Computed values

* Ba2MgWO6 (space group Fm-3m), on the lattice of Ba2CdWO6: DFT (PBEsol) theoretical band gap 2.84 eV